Calculated properties

Within PET-OMat-S (machine-learned potential), Al_Ga in H3GaNF3 in C2 (1 in 6) is found to have a substitution energy of -3.40 eV.
Within r2SCAN, ordered Al0.8Ga0.2P0.6As0.4 in Cm is found to have a length of lattice vector a of 20.40 Å, a unit-cell edge length b of 3.930 Å and a cell parameter along the c axis of 5.549 Å.
Within HSE06, Bi_Si in HfPdSi in Pnma (1 in 8) (remark: doubtful: it includes the strain energy of another functional's geometry) is found to have a substitution energy of 2.40 eV.
MgScPtAu in F-43m was studied in PBEsol, where its DOS near EF (about ±0.4 eV) equals 0.494 states/eV per atom.
Within PET-MAD-S 1.6 (machine-learned potential), MgAg3Zn3 in P63/m is found to have a Hill shear modulus of 27.87 GPa, an isotropic Young's modulus in the Voigt–Reuss–Hill (VRH) scheme of 75.25 GPa, a single-crystal elastic constant C11 of 118.7 GPa, a single-crystal elastic constant C12 of 69.49 GPa, a single-crystal elastic constant C13 of 61.05 GPa and a single-crystal elastic constant C33 of 133.8 GPa.
the (100) NaAcPb2S4 surface in I4/mmm (5.9 Å film) was studied in HSEsol, where its valence band maximum below the vacuum level equals 4.84 eV.
the (100) CaMgSb2 surface in Pmmn (8.7 Å film) was studied in HISS, where its theoretical band-gap energy equals 0.53 eV.
Within HSE06, a neutral Al-on-Ga antisite in Hf2GaAl3 in R-3m (24-atom cell, from the pure elements) (remark: doubtful: it includes the strain energy of another functional's geometry) is found to have a defect formation energy of 0.03 eV.
Within mBEEF, ScTiHf2Pd12 in I4/mmm is found to have a V/N of 15.2 A^3/atom.
Within r²SCAN+rVV10, the (100) LaCoIrGe2 surface in I-4m2 (6.1 Å film) is found to have a surface energy γ of 1.83 J/m^2.
Within MACE-MPA-0 (machine-learned potential), Ca3PbAg4Bi4 in Cm is found to have a ΔEf of -0.41 eV per atom.
the (10-10) Cs2SrMnBr6 surface in P-3m1 (13.3 Å film) was studied in WC (remark: doubtful: it includes the strain energy of another functional's geometry), where its surface energy γ equals 0.08 J/m^2.
Within PBEsol+U, V substituting for Nb in LiNbTe2 in P63/mmc (1 in 8) is found to have a theoretical largest energy gap near the Fermi level of 0.347 eV and a theoretical highest occupied to lowest unoccupied eigenvalue gap of 0.347 eV.
Within PBEsol, the (11-20) Fe2PtNi surface in R-3m (5.2 Å film) is found to have a DOS near EF (about ±0.2 eV) of 1.048 states/eV per atom, a near-EF spin polarization of -62.22 % and a max. atomic spin moment ms of 2.981 Bohr magnetons.
Within SOGGA, the (010) surface of Nb4Ni in Fmmm (4.3 Å film) (remark: doubtful: it includes the strain energy of another functional's geometry) is found to have a surface energy γ of 2.51 J/m^2.
CaIr2Ge2 in I4/mmm was studied in r²SCAN+SOC, where its DOS near EF (about ±0.4 eV) equals 0.285 states/eV per atom.